Computed values

At the DFT (r2SCAN) level, Ca2RhHfO6 [P21/c] shows a mean Bader basin volume (Ca) of 11.5 Å³, a mean Bader basin volume (Rh) of 10.7 Å³, a mean Bader basin volume (Hf) of 9.7 Å³ and a mean Bader basin volume (O) of 12.7 Å³.
According to r²SCAN+rVV10, Cs3La2ScSe6 [C2/m] has a hole mass (along a) of 0.78 m_e, a hole mass (along b) of 0.83 m_e and a hole mass (normal to the ab plane) of 4.3 m_e.
According to DFT (r2SCAN), Y4GaAlO [Cmcm] has a reflectance (450 nm) of 47 %, a reflectance (550 nm) of 47 %, a reflectance (633 nm) of 52 % and a reflectance (650 nm) of 52 %.
According to r²SCAN+rVV10, CsCuICl6 [P1] has a volume of 30.2 Å³/atom.
At the hybrid DFT (HSE06) level, Sr2CaSbO6 [P21/c] shows a theoretical band gap of 0.41 eV.
At the DFT (r2SCAN) level, HfNbFeSi2 [C2/m] shows a states at the Fermi level per eV per atom of its element (Hf 5d) of 0.53, a states at the Fermi level per eV per atom of its element (Nb 4d) of 1.04, a states at the Fermi level per eV per atom of its element (Fe 3d) of 1.00 and a states at the Fermi level per eV per atom of its element (Si 3p) of 0.11.
At the DFT (r2SCAN) level, AgNiS4 [P2/c] shows a wavelength (dip in reflectance) of 500 nm and a reflectance (dip in reflectance) of 26 %.
According to DFT (r2SCAN), Sc4MnGa3 [R-3m] has a magnetisation of 0.22 T and a spin polarisation at Fermi level of -30 %.
According to DFT (r2SCAN), BaAgAl2 [Cmcm] has a states at the Fermi level of 0.47 per eV per atom.
At the DFT (r2SCAN) level, La2RhIr3Sb4 [P-4m2] shows a nearest neighbours (Ir–Sb) of 2.60 Å, a nearest neighbours (Rh–Sb) of 2.67 Å and a nearest neighbours (La–Rh) of 3.45 Å.
At the DFT (r2SCAN) level, SrNiIn3 [I4mm] shows a mean Bader basin volume (Sr) of 20.4 Å³, a mean Bader basin volume (Ni) of 19.4 Å³ and a mean Bader basin volume (In) of 27.4 Å³.
At the DFT (r2SCAN) level, Ta6SnSb [Pm-3] shows a shear modulus of 72.5 GPa, a Young's modulus of 194 GPa, a Poisson ratio of 0.34, a density of 14.9 g/cm³, a hydrostatic bulk modulus of 196 GPa and a universal anisotropy index of 1.1.
At the r²SCAN+rVV10 level, Si(NH3)2F4 [P21/c] shows a mean Bader basin volume (Si) of 2.5 Å³, a mean Bader basin volume (N) of 14.8 Å³, a mean Bader basin volume (H) of 2.9 Å³ and a mean Bader basin volume (F) of 15.0 Å³.
At the DFT (r2SCAN) level, V2GaN [P63/mmc] shows a colour CIELAB (L*) of 76, a colour CIELAB (a*) of -1, a colour CIELAB (b*) of 2 and a colour CIELAB (C*) of 2.
According to hybrid DFT (HSE06), Ag3Cl2F [I4/mmm] has a theoretical band gap of 2.09 eV.
According to r²SCAN+rVV10, Na2Sc2USe6 [C2/m] has a mean Bader basin volume (Na) of 9.5 Å³, a mean Bader basin volume (Sc) of 10.8 Å³, a mean Bader basin volume (U) of 20.4 Å³ and a mean Bader basin volume (Se) of 36.6 Å³.